[r2SCAN] yttrium silicide (YSi3) (space group I4/mmm, no. 139): mean phonon frequency (Y) = 134 cm-1, mean phonon frequency (Si) = 248 cm-1
[r²SCAN+rVV10] vanadium(V) oxyfluoride (space group P21/c, no. 14): mean phonon frequency (V) = 386 cm-1, mean phonon frequency (O) = 455 cm-1, mean phonon frequency (F) = 330 cm-1
[r2SCAN] silver bismuth rhodium oxide (AgBi2RhO6) (space group R3, no. 146): mean phonon frequency (Ag) = 87 cm-1, mean phonon frequency (Bi) = 113 cm-1, mean phonon frequency (Rh) = 258 cm-1, mean phonon frequency (O) = 368 cm-1
[r2SCAN] RhSbO4 (space group P21/c): mean phonon frequency (Rh) = 260 cm-1, mean phonon frequency (Sb) = 239 cm-1, mean phonon frequency (O) = 489 cm-1
[r2SCAN] gold indium sulfide (AuIn5S8) (space group F-43m, no. 216): mean phonon frequency = 183 cm-1, Debye temperature of the mean phonon frequency = 351 K, widest phonon gap = 0 cm-1, zero point energy = 34.0 meV/atom, isochoric specific heat at 298 K = 0.314 J/(g K)
[r²SCAN+rVV10] C2H12FeN10O6 (space group P-1, no. 2): mean phonon frequency (Fe) = 213 cm-1, mean phonon frequency (C) = 942 cm-1, mean phonon frequency (O) = 416 cm-1, mean phonon frequency (N) = 708 cm-1, mean phonon frequency (H) = 1671 cm-1
[r2SCAN] calcium pyrosulfate (space group P-1, no. 2): mean phonon frequency (Ca) = 219 cm-1, mean phonon frequency (S) = 676 cm-1, mean phonon frequency (O) = 510 cm-1
[r2SCAN] AlB12C2 (space group Cm, no. 8): mean phonon frequency = 694 cm-1, Debye temperature of the mean phonon frequency = 1331 K, widest phonon gap = 29 cm-1, zero point energy = 129.0 meV/atom, isochoric specific heat at 298 K = 0.933 J/(g K)
[r2SCAN] Sr3P3N7 (space group P2/c): mean phonon frequency (Sr) = 132 cm-1, mean phonon frequency (P) = 576 cm-1, mean phonon frequency (N) = 590 cm-1
[r2SCAN] PdTiTeO6 (space group P-31c, no. 163): mean phonon frequency (Pd) = 145 cm-1, mean phonon frequency (Ti) = 299 cm-1, mean phonon frequency (Te) = 242 cm-1, mean phonon frequency (O) = 462 cm-1
[r2SCAN] Ta2C (space group Pbcn): mean phonon frequency (Ta) = 155 cm-1, mean phonon frequency (C) = 641 cm-1
[r2SCAN] Ca3Al2O6 (space group I4/mmm): mean phonon frequency (Ca) = 222 cm-1, mean phonon frequency (Al) = 458 cm-1, mean phonon frequency (O) = 428 cm-1